- H-covered Si$_{0.5}$Ge$_{0.5}$(001) 2×1 surface, epitaxially strained by −2.0% to match Si, reaction SiCl2(g) + H* → SiHCl2* (insertion in a surface bond) at a surface Si atom, 2.36 nm² surface cell: transition-state theory on rev-vdW-DF2//r²SCAN+rVV10 (remark: not checked against measurements; one random arrangement of the alloy) log10 of the rate constant of crossing the barrier in s⁻¹ (from the adsorbed state, 800 °C) 9.1, log10 of the rate constant of crossing the barrier in s⁻¹ (from the adsorbed state, 1000 °C) 9.6
- OH/H-terminated Si(100)-(2×1), one of each per dimer, with all OH groups on the same side of the dimer row, reaction O-H* + O-AlCl2* → (O)2AlCl* + HCl (later ligand exchange; following O-H* + AlCl3 → O-AlCl2* + HCl; the grafted Al is bonded to one O and one OH of the surface), 1.18 nm² surface cell: transition-state theory on r²SCAN+rVV10 (remark: this method missed its lab check on barriers; the products lie above the transition state) log10 of the rate constant of crossing the barrier in s⁻¹ (100 °C) 0.0, log10 of the rate constant of crossing the barrier in s⁻¹ (200 °C) 2.7, log10 of the rate constant of crossing the barrier in s⁻¹ (300 °C) 4.5, log10 of the rate constant of crossing the barrier in s⁻¹ (400 °C) 5.8
- α-cristobalite SiO$_2$(101) slab terminated with F at an areal density of 4.9 nm⁻², etch step (*O)SiF3 + HF(g) + HF(g) → *OH + HF(g) + SiF4(g) (HF breaking the last Si-O back bond, with a second HF as the proton's relay; once the site has reacted with 2 HF), 1.63 nm² surface cell: transition-state theory on HSE06-D3(BJ)//r²SCAN+rVV10 with a ωB97M-V cluster correction (remark: r2SCAN+rVV10 missed its lab check on barriers; a lower adsorbed state, with the proton already passed, may exist) log10 of the rate constant of crossing the barrier in s⁻¹ (from the adsorbed state, 25 °C) -10.4, log10 of the rate constant of crossing the barrier in s⁻¹ (from the adsorbed state, 250 °C) -0.9, log10 of the rate constant of crossing the barrier in s⁻¹ (from the adsorbed state, 600 °C) 4.1